r²SCAN+rVV10 gives a (111)-oriented SrTiO3/SrHfO3 perovskite superlattice ((m, n) = (1, 3) cation planes, stress σ = 0, SG P21/c, pc axes a ≤ b ≤ c) (remark: this method missed its lab check; omits the quantum motion that keeps real SrTiO3 non-polar) a soft-mode frequency (E ∥ a) of 133 cm⁻¹, a frequency of the b-polarised soft phonon of 189 cm⁻¹, a soft-mode frequency (E ∥ c) of 189 cm⁻¹, a soft-mode dielectric strength normalised to the sum over all polar phonons (E ∥ a) of 0.15, a proportion of the ionic dielectric response along b arising from the soft phonon of 0.12 and a relative weight of the soft mode in the phonon part of the permittivity (E ∥ c) of 0.12.

LDA gives La/Al co-doped CaTiO3 perovskite (4 La replacing Ca and 4 Al replacing Ti per 8 f.u.) (one SQS realization, zero-stress geometry, s.g. P1, a ≤ b ≤ c in pseudocubic notation) (remark: the same calculation in r2SCAN+rVV10 missed its lab check; the perovskite cell's tilts and polarity may come from its cation order) a soft-mode frequency (E ∥ a) of 155 cm⁻¹, a frequency of the b-polarised soft phonon of 146 cm⁻¹, a soft-mode frequency (E ∥ c) of 141 cm⁻¹, a soft-mode dielectric strength normalised to the sum over all polar phonons (E ∥ a) of 0.17, a proportion of the ionic dielectric response along b arising from the soft phonon of 0.16 and a relative weight of the soft mode in the phonon part of the permittivity (E ∥ c) of 0.12.

r²SCAN+rVV10 gives a (111)-oriented SrTiO3/LaAlO3 perovskite superlattice (period of 3 + 1 cation planes, relaxed to zero stress, space group P1, axes a_pc ≤ b_pc ≤ c_pc) (remark: this method missed its lab check; the cell is polar, so this may be a frozen ferroelectric's response; omits the quantum motion that keeps real SrTiO3 non-polar) a soft-mode frequency (E ∥ a) of 144 cm⁻¹, a frequency of the b-polarised soft phonon of 156 cm⁻¹, a soft-mode frequency (E ∥ c) of 167 cm⁻¹, a soft-mode dielectric strength normalised to the sum over all polar phonons (E ∥ a) of 0.16, a proportion of the ionic dielectric response along b arising from the soft phonon of 0.11 and a relative weight of the soft mode in the phonon part of the permittivity (E ∥ c) of 0.24.

LDA gives anatase TiO2:Sc,Cl (2 Sc replacing Ti, 2 Cl replacing O, 8-formula-unit cell) (lowest-energy config. found, stress σ = 0, s.g. P1, ideal anatase axes a ≤ b) (remark: the same calculation in r2SCAN+rVV10 missed its lab check) a soft-mode frequency (E ∥ a) of 271 cm⁻¹, a frequency of the b-polarised soft phonon of 146 cm⁻¹, a soft-mode frequency (E ∥ c) of 309 cm⁻¹, a soft-mode dielectric strength normalised to the sum over all polar phonons (E ∥ a) of 0.33, a proportion of the ionic dielectric response along b arising from the soft phonon of 0.14 and a relative weight of the soft mode in the phonon part of the permittivity (E ∥ c) of 0.14.

LDA gives the rutile modification of TiO2 ((100) film strained 50% of the way to the lattice of SnO2, space group Pnn2, the ideal rutile cell's axes) (remark: the same calculation in r2SCAN+rVV10 missed its lab check; the cell is polar, so this may be a frozen ferroelectric's response; r2SCAN+rVV10 missed a lab check of how strain shifts anatase's soft mode; undoped rutile TiO2 comes out much too soft) a soft-mode frequency (E ∥ a) of 176 cm⁻¹, a frequency of the b-polarised soft phonon of 156 cm⁻¹, a soft-mode frequency (E ∥ c) of 208 cm⁻¹, a soft-mode dielectric strength normalised to the sum over all polar phonons (E ∥ a) of 0.92, a proportion of the ionic dielectric response along b arising from the soft phonon of 0.94 and a relative weight of the soft mode in the phonon part of the permittivity (E ∥ c) of 0.97.

r²SCAN+rVV10 predicts that the rutile modification of TiO2 ((001) thin film at an equibiaxial strain of +2%, I-4 phase, axes of the rutile prototype with a ≤ b) (remark: this method missed its lab check; its symmetry isn't settled; r2SCAN+rVV10 missed a lab check of how strain shifts anatase's soft mode; undoped rutile TiO2 comes out much too soft) has a soft-mode frequency (E ∥ a) of 107 cm⁻¹, a frequency of the b-polarised soft phonon of 107 cm⁻¹, a soft-mode frequency (E ∥ c) of 126 cm⁻¹, a soft-mode dielectric strength normalised to the sum over all polar phonons (E ∥ a) of 0.39, a proportion of the ionic dielectric response along b arising from the soft phonon of 0.39 and a relative weight of the soft mode in the phonon part of the permittivity (E ∥ c) of 0.97.

PBEsol gives a (111)-oriented SrTiO3/CaTiO3 perovskite superlattice (1 and 1 cation planes in turn, stress-free, space group Pmn21, pseudocubic axes a ≤ b ≤ c) (remark: the same calculation in r2SCAN+rVV10 missed its lab check; the cell is polar, so this may be a frozen ferroelectric's response; omits the quantum motion that keeps real SrTiO3 non-polar) a soft-mode frequency (E ∥ a) of 40 cm⁻¹, a frequency of the b-polarised soft phonon of 84 cm⁻¹, a soft-mode frequency (E ∥ c) of 84 cm⁻¹, a soft-mode dielectric strength normalised to the sum over all polar phonons (E ∥ a) of 0.99, a proportion of the ionic dielectric response along b arising from the soft phonon of 0.62 and a relative weight of the soft mode in the phonon part of the permittivity (E ∥ c) of 0.62.

r²SCAN+rVV10 gives rutile TiO2 with 1 Ti replaced by Y and 1 by Ta in a supercell of 16 formula units (lowest in energy of the arrangements tried, relaxed to σ_ij = 0, Cm space group, indexed on the ideal rutile cell with a ≤ b) (remark: this method missed its lab check; the rutile cell can't hold a distortion that may lower it; functionals disagree on how polar it is; the cell is polar, so this may be a frozen ferroelectric's response; undoped rutile TiO2 comes out much too soft) a soft-mode frequency (E ∥ a) of 27 cm⁻¹, a frequency of the b-polarised soft phonon of 27 cm⁻¹, a soft-mode frequency (E ∥ c) of 82 cm⁻¹, a soft-mode dielectric strength normalised to the sum over all polar phonons (E ∥ a) of 0.43, a proportion of the ionic dielectric response along b arising from the soft phonon of 0.43 and a relative weight of the soft mode in the phonon part of the permittivity (E ∥ c) of 0.33.

r²SCAN+rVV10 gives a superlattice built from repeated rutile TiO2/HfO2 (100) bilayers (cation planes per layer: 1/3, stress: 0, space group: P2, axes: ideal rutile) (remark: this method missed its lab check; undoped rutile TiO2 comes out much too soft) a soft-mode frequency (E ∥ a) of 205 cm⁻¹, a frequency of the b-polarised soft phonon of 205 cm⁻¹, a soft-mode frequency (E ∥ c) of 317 cm⁻¹, a soft-mode dielectric strength normalised to the sum over all polar phonons (E ∥ a) of 0.11, a proportion of the ionic dielectric response along b arising from the soft phonon of 0.54 and a relative weight of the soft mode in the phonon part of the permittivity (E ∥ c) of 0.85.

r²SCAN+rVV10 predicts that Sr-deficient perovskite SrTiO3 with 1 Sr-site vacancy and 2 Sr-site Gd per 8 f.u. (lowest arrangement found, stress-free, space group Pmm2, pseudocubic axes a ≤ b ≤ c) (remark: this method missed its lab check; the cell is polar, so this may be a frozen ferroelectric's response; omits the quantum motion that keeps real SrTiO3 non-polar) has a soft-mode frequency (E ∥ a) of 98 cm⁻¹, a frequency of the b-polarised soft phonon of 98 cm⁻¹, a soft-mode frequency (E ∥ c) of 143 cm⁻¹, a soft-mode dielectric strength normalised to the sum over all polar phonons (E ∥ a) of 0.23, a proportion of the ionic dielectric response along b arising from the soft phonon of 0.23 and a relative weight of the soft mode in the phonon part of the permittivity (E ∥ c) of 0.17.

r²SCAN+rVV10 gives a rock-salt MgO supercell with 4 of its 16 Mg atoms replaced by Be (+2% equibiaxial strain in the (111) film plane, single quasirandom cell in space group P1, a ≤ b ≤ c in the pseudocubic frame) (remark: this method missed its lab check; for one orientation of the dopants; r2SCAN+rVV10 missed a lab check of how strain shifts anatase's soft mode) a soft-mode frequency (E ∥ a) of 384 cm⁻¹, a frequency of the b-polarised soft phonon of 273 cm⁻¹, a soft-mode frequency (E ∥ c) of 433 cm⁻¹, a soft-mode dielectric strength normalised to the sum over all polar phonons (E ∥ a) of 0.09, a proportion of the ionic dielectric response along b arising from the soft phonon of 0.07 and a relative weight of the soft mode in the phonon part of the permittivity (E ∥ c) of 0.11.

PBEsol predicts that oxygen-deficient Al-doped rutile TiO2 (2 Ti-site Al and 1 O vacancy in 8 f.u.) ((100) epilayer, +2% biaxial strain, most stable atomic arrangement identified, sp. gr. P1, crystallographic axes of ideal rutile) (remark: the same calculation in r2SCAN+rVV10 missed its lab check; the cell is polar, so this may be a frozen ferroelectric's response; r2SCAN+rVV10 missed a lab check of how strain shifts anatase's soft mode; undoped rutile TiO2 comes out much too soft) has a soft-mode frequency (E ∥ a) of 261 cm⁻¹, a frequency of the b-polarised soft phonon of 258 cm⁻¹, a soft-mode frequency (E ∥ c) of 118 cm⁻¹, a soft-mode dielectric strength normalised to the sum over all polar phonons (E ∥ a) of 0.20, a proportion of the ionic dielectric response along b arising from the soft phonon of 0.12 and a relative weight of the soft mode in the phonon part of the permittivity (E ∥ c) of 0.73.

r²SCAN+rVV10 predicts that perovskite CaTiO3 with 2 Y for Ca and 1 Ca vacancy in 8 formula units (lowest arrangement found, stress-free, space group Pm, pseudocubic axes a ≤ b ≤ c) (remark: this method missed its lab check; the perovskite cell's tilts and polarity may come from its cation order; the cell is polar, so this may be a frozen ferroelectric's response) has a soft-mode frequency (E ∥ a) of 123 cm⁻¹, a frequency of the b-polarised soft phonon of 86 cm⁻¹, a soft-mode frequency (E ∥ c) of 158 cm⁻¹, a soft-mode dielectric strength normalised to the sum over all polar phonons (E ∥ a) of 0.45, a proportion of the ionic dielectric response along b arising from the soft phonon of 0.56 and a relative weight of the soft mode in the phonon part of the permittivity (E ∥ c) of 0.14.

r²SCAN+rVV10 predicts that a (100) superlattice of rutile TiO2 and ZrO2 (2 and 2 cation planes in turn, stress-free, space group Pc, the ideal rutile cell's axes) (remark: this method missed its lab check; the cell is polar, so this may be a frozen ferroelectric's response; undoped rutile TiO2 comes out much too soft) has a soft-mode frequency (E ∥ a) of 183 cm⁻¹, a frequency of the b-polarised soft phonon of 165 cm⁻¹, a soft-mode frequency (E ∥ c) of 244 cm⁻¹, a soft-mode dielectric strength normalised to the sum over all polar phonons (E ∥ a) of 0.25, a proportion of the ionic dielectric response along b arising from the soft phonon of 0.15 and a relative weight of the soft mode in the phonon part of the permittivity (E ∥ c) of 0.21.

LDA gives RP-phase Sr3Ti2O7 with 4 Pb_Sr per 2 f.u. (lowest arrangement found, stress-free, space group P-1, the ideal Ruddlesden-Popper cell's axes a ≤ b) (remark: the same calculation in r2SCAN+rVV10 missed its lab check; functionals give different space groups) a soft-mode frequency (E ∥ a) of 131 cm⁻¹, a frequency of the b-polarised soft phonon of 115 cm⁻¹, a soft-mode frequency (E ∥ c) of 51 cm⁻¹, a soft-mode dielectric strength normalised to the sum over all polar phonons (E ∥ a) of 0.55, a proportion of the ionic dielectric response along b arising from the soft phonon of 0.10 and a relative weight of the soft mode in the phonon part of the permittivity (E ∥ c) of 0.50.

LDA predicts that the anatase polymorph of TiO2 with 1 O-site vacancy and substitution of 2 Ti by Al per 12 formula units (energetically most favorable arrangement found, stress-free (C2/m), referred to the ideal anatase cell with a ≤ b) (remark: the same calculation in r2SCAN+rVV10 missed its lab check) has a soft-mode frequency (E ∥ a) of 172 cm⁻¹, a frequency of the b-polarised soft phonon of 128 cm⁻¹, a soft-mode frequency (E ∥ c) of 383 cm⁻¹, a soft-mode dielectric strength normalised to the sum over all polar phonons (E ∥ a) of 0.13, a proportion of the ionic dielectric response along b arising from the soft phonon of 0.19 and a relative weight of the soft mode in the phonon part of the permittivity (E ∥ c) of 0.47.

PBEsol gives Ba-doped rutile TiO2 with 1 Ba replacing Ti and 2 interstitial H per 8 formula units (lowest in energy of the arrangements tried, relaxed to σ_ij = 0, Cm space group, indexed on the ideal rutile cell with a ≤ b) (remark: the same calculation in r2SCAN+rVV10 missed its lab check; the rutile cell is partly reconstructed; undoped rutile TiO2 comes out much too soft) a soft-mode frequency (E ∥ a) of 204 cm⁻¹, a frequency of the b-polarised soft phonon of 91 cm⁻¹, a soft-mode frequency (E ∥ c) of 153 cm⁻¹, a soft-mode dielectric strength normalised to the sum over all polar phonons (E ∥ a) of 0.11, a proportion of the ionic dielectric response along b arising from the soft phonon of 0.11 and a relative weight of the soft mode in the phonon part of the permittivity (E ∥ c) of 0.13.

r²SCAN+rVV10 gives perovskite-type SrTiO3 (biaxially strained (111) film, ε = -2%, space group P-1, pseudo-cubic frame with a ≤ b ≤ c) (remark: this method missed its lab check; r2SCAN+rVV10 missed a lab check of how strain shifts anatase's soft mode; omits the quantum motion that keeps real SrTiO3 non-polar) a soft-mode frequency (E ∥ a) of 77 cm⁻¹, a frequency of the b-polarised soft phonon of 77 cm⁻¹, a soft-mode frequency (E ∥ c) of 77 cm⁻¹, a soft-mode dielectric strength normalised to the sum over all polar phonons (E ∥ a) of 0.65, a proportion of the ionic dielectric response along b arising from the soft phonon of 0.55 and a relative weight of the soft mode in the phonon part of the permittivity (E ∥ c) of 0.35.

r²SCAN+rVV10 gives Zn/La co-doped SrTiO3 perovskite (1 Zn replacing Ti and 2 La replacing Sr per 4 f.u.) (lowest-energy configuration found, zero stress, space group P1, pseudocubic axes with a ≤ b ≤ c) (remark: this method missed its lab check; the cell is polar, so this may be a frozen ferroelectric's response; omits the quantum motion that keeps real SrTiO3 non-polar) a soft-mode frequency (E ∥ a) of 90 cm⁻¹, a frequency of the b-polarised soft phonon of 141 cm⁻¹, a soft-mode frequency (E ∥ c) of 145 cm⁻¹, a soft-mode dielectric strength normalised to the sum over all polar phonons (E ∥ a) of 0.47, a proportion of the ionic dielectric response along b arising from the soft phonon of 0.24 and a relative weight of the soft mode in the phonon part of the permittivity (E ∥ c) of 0.39.

PBEsol predicts that Al-doped rutile TiO2 with 1 Al replacing Ti and 1 interstitial H per 16 formula units (space group P1, lowest-energy configuration sampled, fully relaxed at zero pressure, a ≤ b in the parent rutile frame) (remark: the same calculation in r2SCAN+rVV10 missed its lab check; the rutile cell can't hold a distortion that may lower it; the cell is polar, so this may be a frozen ferroelectric's response; undoped rutile TiO2 comes out much too soft) has a soft-mode frequency (E ∥ a) of 62 cm⁻¹, a frequency of the b-polarised soft phonon of 62 cm⁻¹, a soft-mode frequency (E ∥ c) of 53 cm⁻¹, a soft-mode dielectric strength normalised to the sum over all polar phonons (E ∥ a) of 0.19, a proportion of the ionic dielectric response along b arising from the soft phonon of 0.43 and a relative weight of the soft mode in the phonon part of the permittivity (E ∥ c) of 0.57.

r²SCAN+rVV10 predicts that the anatase polymorph of TiO2 with 1 O-site vacancy and substitution of 2 Ti by Lu per 16 formula units (lowest-energy config. found, stress σ = 0, s.g. P1, ideal anatase axes a ≤ b) (remark: this method missed its lab check; functionals disagree on whether it's polar; the cell is polar, so this may be a frozen ferroelectric's response) has a soft-mode frequency (E ∥ a) of 38 cm⁻¹, a frequency of the b-polarised soft phonon of 79 cm⁻¹, a soft-mode frequency (E ∥ c) of 317 cm⁻¹, a soft-mode dielectric strength normalised to the sum over all polar phonons (E ∥ a) of 0.54, a proportion of the ionic dielectric response along b arising from the soft phonon of 0.32 and a relative weight of the soft mode in the phonon part of the permittivity (E ∥ c) of 0.14.

r²SCAN+rVV10 gives MgO (halite structure) (biaxially strained (111) film, ε = -2%, space group R-3m, pseudo-cubic frame with a ≤ b ≤ c) (remark: this method missed its lab check; r2SCAN+rVV10 missed a lab check of how strain shifts anatase's soft mode) a soft-mode frequency (E ∥ a) of 443 cm⁻¹, a frequency of the b-polarised soft phonon of 443 cm⁻¹, a soft-mode frequency (E ∥ c) of 443 cm⁻¹, a soft-mode dielectric strength normalised to the sum over all polar phonons (E ∥ a) of 0.67, a proportion of the ionic dielectric response along b arising from the soft phonon of 0.67 and a relative weight of the soft mode in the phonon part of the permittivity (E ∥ c) of 0.67.

PBEsol gives anatase-type TiO2 ((001) film strained 50% of the way to the lattice of SrRuO3, space group I41/amd, the ideal anatase cell's axes a ≤ b) (remark: the same calculation in r2SCAN+rVV10 missed its lab check; r2SCAN+rVV10 missed a lab check of how strain shifts anatase's soft mode) a soft-mode frequency (E ∥ a) of 173 cm⁻¹, a frequency of the b-polarised soft phonon of 173 cm⁻¹, a soft-mode frequency (E ∥ c) of 341 cm⁻¹, a soft-mode dielectric strength normalised to the sum over all polar phonons (E ∥ a) of 0.95, a proportion of the ionic dielectric response along b arising from the soft phonon of 0.95 and a relative weight of the soft mode in the phonon part of the permittivity (E ∥ c) of 1.

PBEsol predicts that rutile-structured TiO2 with Ti-site Te substitution (3 in 8 f.u.) (single quasi-random cell, stress σ = 0, SG C2, a ≤ b (ideal rutile axes)) (remark: the same calculation in r2SCAN+rVV10 missed its lab check; the cell is polar, so this may be a frozen ferroelectric's response; undoped rutile TiO2 comes out much too soft) has a soft-mode frequency (E ∥ a) of 135 cm⁻¹, a frequency of the b-polarised soft phonon of 135 cm⁻¹, a soft-mode frequency (E ∥ c) of 160 cm⁻¹, a soft-mode dielectric strength normalised to the sum over all polar phonons (E ∥ a) of 0.32, a proportion of the ionic dielectric response along b arising from the soft phonon of 0.32 and a relative weight of the soft mode in the phonon part of the permittivity (E ∥ c) of 0.37.

PBEsol gives In-doped rutile TiO2 with 2 In replacing Ti and 2 interstitial Li per 8 formula units (space group C2, lowest-energy configuration sampled, fully relaxed at zero pressure, a ≤ b in the parent rutile frame) (remark: the same calculation in r2SCAN+rVV10 missed its lab check; the cell is polar, so this may be a frozen ferroelectric's response; undoped rutile TiO2 comes out much too soft) a soft-mode frequency (E ∥ a) of 128 cm⁻¹, a frequency of the b-polarised soft phonon of 112 cm⁻¹, a soft-mode frequency (E ∥ c) of 59 cm⁻¹, a soft-mode dielectric strength normalised to the sum over all polar phonons (E ∥ a) of 0.11, a proportion of the ionic dielectric response along b arising from the soft phonon of 0.11 and a relative weight of the soft mode in the phonon part of the permittivity (E ∥ c) of 0.23.

LDA gives a superlattice built from repeated rutile TiO2/SnO2 (110) bilayers (alternating blocks of 2 and 2 cation planes, no applied stress, P-1, directions indexed on the ideal rutile cell, taking a ≤ b) (remark: the same calculation in r2SCAN+rVV10 missed its lab check; undoped rutile TiO2 comes out much too soft) a soft-mode frequency (E ∥ a) of 223 cm⁻¹, a frequency of the b-polarised soft phonon of 219 cm⁻¹, a soft-mode frequency (E ∥ c) of 60 cm⁻¹, a soft-mode dielectric strength normalised to the sum over all polar phonons (E ∥ a) of 0.20, a proportion of the ionic dielectric response along b arising from the soft phonon of 0.17 and a relative weight of the soft mode in the phonon part of the permittivity (E ∥ c) of 0.24.

LDA predicts that oxygen-deficient Er-doped rutile TiO2 (2 Ti-site Er and 1 O vacancy in 12 f.u.) (space group P1, lowest-energy configuration sampled, fully relaxed at zero pressure, a ≤ b in the parent rutile frame) (remark: the same calculation in r2SCAN+rVV10 missed its lab check; the rutile cell can't hold a distortion that may lower it; functionals disagree on whether it's polar; the cell is polar, so this may be a frozen ferroelectric's response; undoped rutile TiO2 comes out much too soft) has a soft-mode frequency (E ∥ a) of 270 cm⁻¹, a frequency of the b-polarised soft phonon of 38 cm⁻¹, a soft-mode frequency (E ∥ c) of 53 cm⁻¹, a soft-mode dielectric strength normalised to the sum over all polar phonons (E ∥ a) of 0.12, a proportion of the ionic dielectric response along b arising from the soft phonon of 0.16 and a relative weight of the soft mode in the phonon part of the permittivity (E ∥ c) of 0.17.

PBEsol gives ZnO (halite structure) (stress-free, space group Fm-3m, pseudocubic axes a ≤ b ≤ c) (remark: the same calculation in r2SCAN+rVV10 missed its lab check; the relaxation didn't fully converge) a soft-mode frequency (E ∥ a) of 234 cm⁻¹, a frequency of the b-polarised soft phonon of 234 cm⁻¹ and a soft-mode frequency (E ∥ c) of 234 cm⁻¹.

LDA predicts that perovskite CaHfO3 ((001) film at -3% biaxial strain, space group P21/m, pseudocubic axes a ≤ b) (remark: the same calculation in r2SCAN+rVV10 missed its lab check; r2SCAN+rVV10 missed a lab check of how strain shifts anatase's soft mode) has a soft-mode frequency (E ∥ a) of 206 cm⁻¹, a frequency of the b-polarised soft phonon of 72 cm⁻¹, a soft-mode frequency (E ∥ c) of 107 cm⁻¹, a soft-mode dielectric strength normalised to the sum over all polar phonons (E ∥ a) of 0.14, a proportion of the ionic dielectric response along b arising from the soft phonon of 0.29 and a relative weight of the soft mode in the phonon part of the permittivity (E ∥ c) of 0.27.

LDA predicts that oxygen-deficient Ga-doped rutile TiO2 (2 Ti-site Ga and 1 O vacancy in 8 f.u.) (lowest in energy of the arrangements tried, relaxed to σ_ij = 0, Cm space group, indexed on the ideal rutile cell with a ≤ b) (remark: the same calculation in r2SCAN+rVV10 missed its lab check; functionals disagree on whether it's polar; the cell is polar, so this may be a frozen ferroelectric's response; undoped rutile TiO2 comes out much too soft) has a soft-mode frequency (E ∥ a) of 42 cm⁻¹, a frequency of the b-polarised soft phonon of 42 cm⁻¹, a soft-mode frequency (E ∥ c) of 143 cm⁻¹, a soft-mode dielectric strength normalised to the sum over all polar phonons (E ∥ a) of 0.40, a proportion of the ionic dielectric response along b arising from the soft phonon of 0.40 and a relative weight of the soft mode in the phonon part of the permittivity (E ∥ c) of 0.14.

LDA predicts that perovskite SrTiO3 with 2 Y for Sr and 1 Sr vacancy in 8 formula units (lowest arrangement found, stress-free, space group Pmm2, pseudocubic axes a ≤ b ≤ c) (remark: the same calculation in r2SCAN+rVV10 missed its lab check; the cell is polar, so this may be a frozen ferroelectric's response; omits the quantum motion that keeps real SrTiO3 non-polar) has a soft-mode frequency (E ∥ a) of 94 cm⁻¹, a frequency of the b-polarised soft phonon of 96 cm⁻¹, a soft-mode frequency (E ∥ c) of 173 cm⁻¹, a soft-mode dielectric strength normalised to the sum over all polar phonons (E ∥ a) of 0.22, a proportion of the ionic dielectric response along b arising from the soft phonon of 0.20 and a relative weight of the soft mode in the phonon part of the permittivity (E ∥ c) of 0.11.

r²SCAN+rVV10 gives RP-structured Sr4Hf3O10 (stress-free P21/c structure, axes of the undistorted Ruddlesden-Popper cell, a ≤ b) (remark: this method missed its lab check; the Ruddlesden-Popper cell can't hold tilts that may lower it) a soft-mode frequency (E ∥ a) of 242 cm⁻¹, a frequency of the b-polarised soft phonon of 242 cm⁻¹, a soft-mode frequency (E ∥ c) of 147 cm⁻¹, a soft-mode dielectric strength normalised to the sum over all polar phonons (E ∥ a) of 0.10, a proportion of the ionic dielectric response along b arising from the soft phonon of 0.10 and a relative weight of the soft mode in the phonon part of the permittivity (E ∥ c) of 0.17.